We ran r2SCAN-D4//ωB97X-D3(BJ) on the association complex formed by ReCl$_{5}$ and Al(CH$_{3}$)$_{3}$ in the gas phase before they exchange ligands to yield Re(CH$_{3}$)Cl$_{4}$ and Al(CH$_{3}$)$_{2}$Cl (spin triplet) (remark: not checked against measurements; strong spin-orbit coupling is left out) and found that its enthalpy at 298 K relative to the separated reactants is -34.7 kJ/mol. We ran PBE0-D3(BJ)//ωB97X-D3(BJ) on the product complex (PC) for the ligand exchange AlH(CH$_{3}$)$_{2}$(g) + BBr$_{3}$(g) → AlH(CH$_{3}$)Br(g) + BBr$_{2}$CH$_{3}$(g) (singlet spin state) (remark: not checked against measurements) and found that its enthalpy at 298 K relative to the separated reactants is -242.6 kJ/mol.